Computed values

r2SCAN on HSE06 geometries run on monoclinic hafnium(IV) oxide [P21/c, monoclinic], Ti_Hf–N_i pair, charge 0, spin 1/2, about C1 symmetry, nucleus: Ti with 7 O at 1.94 to 2.54 Å and 1 N at 2.04 Å, part of the defect, 2.04 Å from the atom with the most spin (remark: this charge is never the stable one) finished: atomic spin population (Voronoi partitioning) = -0.041 electrons
r2SCAN on HSE06 geometries run on 4H-carborundum, F_C–Sc_Si pair, 4H polytype, charge -1, spin 1/2, on the hexagonal site of Si and the quasi-cubic site of C, about Cs symmetry, nucleus: Si with 4 C at 1.84 to 1.89 Å, 5.16 Å from the atom with the most spin, mean of 2 alike finished: atomic spin population (Voronoi partitioning) = 0.007 electrons